outward diffusion of H at the Ru(0001) surface, the most weakly bound atom of an adsorbed layer of 10.5 H atoms/nm² (6 per cell), with the others left on the surface, from its most stable site 2.15 to 4.3 Å deep to that up to 2.15 Å deep, no tunneling by r²SCAN+rVV10 + harmonic transition-state theory on rescaled rev-vdW-DF2 geometries and vibrations (remark: not checked against measurements) → log10 of the rate coefficient in 1/s at 200 °C 5.2, log10 of the rate coefficient in 1/s at 300 °C 6.5, log10 of the rate coefficient in 1/s at 400 °C 7.5
inward diffusion of H at the Cu(111) surface, 2.0 H atoms/nm², from its most stable site up to 2.15 Å deep to that 2.15 to 4.3 Å deep, no tunneling by BEEF-vdW + harmonic transition-state theory on rescaled rev-vdW-DF2 geometries and vibrations → log10 of the rate coefficient in 1/s at 200 °C 9.1, log10 of the rate coefficient in 1/s at 300 °C 9.8, log10 of the rate coefficient in 1/s at 400 °C 10.2
Si52N56H16 supercell representing Si-rich amorphous SiN:H with 13 at% H, reaction Si-H + H2O → Si-OH + H2 of one molecule with one Si-H bond, at one 1.49 Å bond picked for a low transition state, with the attacked Si bonded to 1 H, 2 N and 1 Si, and the leaving H to 1 Si by transition-state theory on r²SCAN+rVV10 (remark: not checked against measurements; the glass is a bond-switching model; may be several orders of magnitude too high; no tunnelling or back reaction) → common logarithm of the rate constant in s⁻¹ at T = 25 °C, given a molecule neighboring the bond 3.3, log₁₀ k_eff (effective rate per bond in s⁻¹, equilibrium with 1 bar gas, 25 °C) -5.2
nitrogen diffusion from below toward the Pt(111) surface, the most weakly bound atom of an adsorbed layer of 4.2 N atoms/nm² (2 per cell), with the others left on the surface, from its most stable site up to 2.15 Å deep to that on the surface by RPBE + harmonic transition-state theory on rescaled rev-vdW-DF2 geometries and vibrations (remark: not checked against measurements) → log10 of the rate coefficient in 1/s at 200 °C 11.0, log10 of the rate coefficient in 1/s at 300 °C 11.4, log10 of the rate coefficient in 1/s at 400 °C 11.6
outward diffusion of N at the Al-terminated Al3Ta(110) surface, 1.4 N atoms/nm², from its most stable site up to 2.15 Å deep to that on the surface by rev-vdW-DF2 + harmonic transition-state theory (remark: not checked against measurements; a lower route may have been missed) → log10 of the rate coefficient in 1/s at 200 °C 4.1, log10 of the rate coefficient in 1/s at 300 °C 5.6, log10 of the rate coefficient in 1/s at 400 °C 6.6
hydrogen in-diffusion at W(110), the most weakly bound atom of an adsorbed layer of 15.8 H atoms/nm² (9 per cell), with the others left on the surface, from its most stable site on the surface to that up to 2.15 Å deep, no tunneling by RPBE + harmonic transition-state theory on rescaled rev-vdW-DF2 geometries and vibrations (remark: not checked against measurements; rough, as the saddle is mainly a motion of other atoms; the saddle leads to a state with another adatom moved) → log10 of the rate coefficient in 1/s at 200 °C -0.2, log10 of the rate coefficient in 1/s at 300 °C 2.2, log10 of the rate coefficient in 1/s at 400 °C 3.8
outward diffusion of O at the Si-terminated NiSi2(111) surface, 2.0 O atoms/nm², from its most stable site up to 2.58 Å deep to that on the surface by r²SCAN+rVV10 + harmonic transition-state theory on rescaled rev-vdW-DF2 geometries and vibrations (remark: not checked against measurements) → log10 of the rate coefficient in 1/s at 200 °C 0.7, log10 of the rate coefficient in 1/s at 300 °C 2.9, log10 of the rate coefficient in 1/s at 400 °C 4.4
porous low-k organosilicate glass (SiCOH) with two methyl groups per three Si atoms (simulated as Si27C18O45H54), reaction Si-CH3 + H2O → Si-OH + CH4 of one molecule with one Si-CH3 bond, at one 1.84 Å bond picked as typical, with the attacked Si bonded to 3 O and 1 C, and the leaving C to 3 H and 1 Si at angles of 111°, 111° and 111° to the bond by transition-state theory on r²SCAN+rVV10 (remark: not checked against measurements; the glass is a bond-switching model; may be several orders of magnitude too high; no tunnelling or back reaction) → common logarithm of the rate constant in s⁻¹ at T = 25 °C, given a molecule neighboring the bond -24.9, log₁₀ k_eff (effective rate per bond in s⁻¹, equilibrium with 1 bar gas, 25 °C) -25.4
hydrogenated amorphous silicon carbonitride (SiCN:H) with 39% H (modelled as Si36N22C28H54), reaction Si-C + HF → Si-F + H-C of one molecule with one Si-C bond, at one 1.85 Å bond picked as typical, with the attacked Si bonded to 1 H, 1 N and 2 C, and the leaving C to 1 H and 3 Si at angles of 106°, 110° and 116° to the bond by transition-state theory on r²SCAN+rVV10 (remark: not checked against measurements; the glass is a bond-switching model; may be several orders of magnitude too high; no tunnelling or back reaction) → common logarithm of the rate constant in s⁻¹ at T = 25 °C, given a molecule neighboring the bond -27.1, log₁₀ k_eff (effective rate per bond in s⁻¹, equilibrium with 1 bar gas, 25 °C) -27.1
outward diffusion of H at the Si-terminated CoSi2(111) surface, 2.0 H atoms/nm², from its most stable site 2.58 to 5.16 Å deep to that up to 2.58 Å deep, no tunneling by r²SCAN+rVV10 + harmonic transition-state theory on rescaled rev-vdW-DF2 geometries and vibrations (remark: not checked against measurements; the thin clean slab is slightly more stable with its upper planes slid) → log10 of the rate coefficient in 1/s at 200 °C 11.6, log10 of the rate coefficient in 1/s at 300 °C 11.9, log10 of the rate coefficient in 1/s at 400 °C 12.2
boron diffusion from below toward the Ta(110) surface, 1.6 B atoms/nm², from its most stable site 2.15 to 4.3 Å deep to that up to 2.15 Å deep by RPBE + harmonic transition-state theory on rescaled rev-vdW-DF2 geometries and vibrations (remark: not checked against measurements) → log10 of the rate coefficient in 1/s at 200 °C -0.9, log10 of the rate coefficient in 1/s at 300 °C 1.5, log10 of the rate coefficient in 1/s at 400 °C 3.3
BPSG with an atomic ratio B:P:Si = 3:2:14 (modeled as Si28B6P4O75), reaction P-O + NH3 → P-NH2 + H-O of one molecule with one P-O bond, at one 1.56 Å bond picked as typical, with the attacked P bonded to 4 O, and the leaving O to 1 P and 1 Si at an angle of 151° to the bond by transition-state theory on r²SCAN+rVV10 (remark: not checked against measurements; the glass is a bond-switching model; may be several orders of magnitude too high; the highest of 2 saddles; the H passes by way of another atom; a higher saddle may lie on the way; no tunnelling or back reaction) → common logarithm of the rate constant in s⁻¹ at T = 25 °C, given a molecule neighboring the bond -20.1, log₁₀ k_eff (effective rate per bond in s⁻¹, equilibrium with 1 bar gas, 25 °C) -21.0
amorphous phase of Ta2O5, reaction Ta-O + H2O → Ta-OH + H-O of one molecule with one Ta-O bond, at one 1.92 Å bond picked for a low product, with the attacked Ta bonded to 6 O, and the leaving O to 2 Ta at an angle of 143° to the bond by transition-state theory on r²SCAN+rVV10 (remark: not checked against measurements; a learned potential made the glass; other bonds change too; may be several orders of magnitude too high; the search is unsure in glasses with a metal; includes the molecule's move from another atom, where it may react more easily; the attacked bond doesn't fully break; no tunnelling or back reaction) → common logarithm of the rate constant in s⁻¹ at T = 25 °C, given a molecule neighboring the bond -6.4
outward diffusion of O at the Si-terminated Mo3Si(110) surface, the most weakly bound atom of an adsorbed layer of 4.4 O atoms/nm² (3 per cell), with the others left on the surface, from its most stable site up to 2.15 Å deep to that on the surface by RPBE + harmonic transition-state theory on rescaled rev-vdW-DF2 geometries and vibrations (remark: not checked against measurements; a host atom moved far off its site; the saddle leads to a state with a displaced host atom) → log10 of the rate coefficient in 1/s at 200 °C 12.6, log10 of the rate coefficient in 1/s at 300 °C 12.6, log10 of the rate coefficient in 1/s at 400 °C 12.7
B ingress at the Si-terminated (111) face of TiSi2 (C54), axes a < b < c, 1.5 B atoms/nm², from its most stable site up to 2.15 Å deep to that 2.15 to 4.3 Å deep by rev-vdW-DF2 + harmonic transition-state theory (remark: not checked against measurements; the clean surface is partly reconstructed) → log10 of the rate coefficient in 1/s at 200 °C -1.8, log10 of the rate coefficient in 1/s at 300 °C 0.8, log10 of the rate coefficient in 1/s at 400 °C 2.6
O diffusion into the Al/Co-terminated CoAl(110) surface, 1.5 O atoms/nm², from its most stable site up to 2.15 Å deep to that 2.15 to 4.3 Å deep by r²SCAN+rVV10 + harmonic transition-state theory on rescaled rev-vdW-DF2 geometries and vibrations (remark: not checked against measurements; the slab may have a lower magnetic state) → log10 of the rate coefficient in 1/s at 200 °C 4.2, log10 of the rate coefficient in 1/s at 300 °C 5.8, log10 of the rate coefficient in 1/s at 400 °C 6.8
non-crystalline SiBCN with 8 atom % H (represented by Si28B24N54C8H10), reaction B-C + H2 → B-H + H-C of one molecule with one B-C bond, at one 1.57 Å bond picked as typical, with the attacked B bonded to 2 N and 1 C, and the leaving C to 2 B and 2 Si at angles of 108°, 113° and 114° to the bond by transition-state theory on r²SCAN+rVV10 (remark: not checked against measurements; the glass is a bond-switching model; other bonds change too; this glass's gap and easiest reactions may be those of defects; may be several orders of magnitude too high; no tunnelling or back reaction) → common logarithm of the rate constant in s⁻¹ at T = 25 °C, given a molecule neighboring the bond -14.0, log₁₀ k_eff (effective rate per bond in s⁻¹, equilibrium with 1 bar gas, 25 °C) -28.2
hydrogen diffusion from below toward the Ir(111) surface, the most weakly bound atom of an adsorbed layer of 10.3 H atoms/nm² (6 per cell), with the others left on the surface, from its most stable site up to 2.15 Å deep to that on the surface, no tunneling by r²SCAN+rVV10 + harmonic transition-state theory on rescaled rev-vdW-DF2 geometries and vibrations (remark: not checked against measurements; metastable, as a structure with another adatom moved lies lower; a lower route may have been missed; the saddle leads to a state with another adatom moved) → log10 of the rate coefficient in 1/s at 200 °C 12.6, log10 of the rate coefficient in 1/s at 300 °C 12.7, log10 of the rate coefficient in 1/s at 400 °C 12.8
amorphous HfSiO4, reaction Hf-O + H2 → Hf-H + H-O of one molecule with one Hf-O bond, at one 1.94 Å bond picked for a low transition state and for a low product, with the attacked Hf bonded to 7 O, and the leaving O to 2 Hf at an angle of 122° to the bond by transition-state theory on r²SCAN+rVV10 (remark: not checked against measurements; a learned potential made the glass; other bonds change too; may be several orders of magnitude too high; the search is unsure in glasses with a metal; the attacked bond doesn't fully break; no tunnelling or back reaction) → common logarithm of the rate constant in s⁻¹ at T = 25 °C, given a molecule neighboring the bond 2.6, log₁₀ k_eff (effective rate per bond in s⁻¹, equilibrium with 1 bar gas, 25 °C) -11.5
phosphosilicate glass with one P to eight Si (modelled as Si32P4O74), reaction P=O + HF → P(F)-OH of one molecule with one P=O bond, at one 1.45 Å bond picked as typical, with the attacked P bonded to O at 1.45, O at 1.57, O at 1.57 and O at 1.58 Å, and the double bond's O to 1 P by transition-state theory on r²SCAN+rVV10 (remark: not checked against measurements; the glass is a bond-switching model; may be several orders of magnitude too high; no tunnelling or back reaction) → common logarithm of the rate constant in s⁻¹ at T = 25 °C, given a molecule neighboring the bond -8.9, log₁₀ k_eff (effective rate per bond in s⁻¹, equilibrium with 1 bar gas, 25 °C) -8.9
inward diffusion of O at the Si-terminated TaSi2(10-12) surface, the most weakly bound atom of an adsorbed layer of 4.9 O atoms/nm² (5 per cell), with the others left on the surface, from its most stable site on the surface to that up to 2.15 Å deep by rev-vdW-DF2 + harmonic transition-state theory (remark: not checked against measurements; the saddle leads to a state with a displaced host atom) → log10 of the rate coefficient in 1/s at 200 °C -4.0, log10 of the rate coefficient in 1/s at 300 °C -1.0, log10 of the rate coefficient in 1/s at 400 °C 1.1
carbon in-diffusion at Nb(110), 1.6 C atoms/nm², from its most stable site on the surface to that up to 2.15 Å deep by r²SCAN+rVV10 + harmonic transition-state theory on rescaled rev-vdW-DF2 geometries and vibrations → log10 of the rate coefficient in 1/s at 200 °C 1.1, log10 of the rate coefficient in 1/s at 300 °C 3.2, log10 of the rate coefficient in 1/s at 400 °C 4.7
low-density amorphous SiO2, reaction Si-O + HF → Si-F + H-O of one molecule with one Si-O bond, at one 1.62 Å bond picked for a low transition state, with the attacked Si bonded to 4 O, and the leaving O to 2 Si at an angle of 129° to the bond by transition-state theory on r²SCAN+rVV10 (remark: not checked against measurements; the glass is a bond-switching model; may be several orders of magnitude too high; the attacked bond doesn't fully break; no tunnelling or back reaction) → common logarithm of the rate constant in s⁻¹ at T = 25 °C, given a molecule neighboring the bond 0.8, log₁₀ k_eff (effective rate per bond in s⁻¹, equilibrium with 1 bar gas, 25 °C) -0.1
amorphous phase of Al2SiO5, reaction Si-O + NH3 → Si-NH2 + H-O of one molecule with one Si-O bond, at one 1.66 Å bond picked as typical, with the attacked Si bonded to 4 O, and the leaving O to 1 Si and 2 Al at angles of 106° and 116° to the bond by transition-state theory on r²SCAN+rVV10 (remark: not checked against measurements; a learned potential made the glass; other bonds change too; the search is unsure in glasses with a metal; includes the molecule's move from another atom, where it may react more easily; the attacked bond doesn't fully break; no tunnelling or back reaction) → common logarithm of the rate constant in s⁻¹ at T = 400 °C, given a molecule neighboring the bond -6.6, common logarithm of the rate constant in s⁻¹ at T = 900 °C, given a molecule neighboring the bond 1.9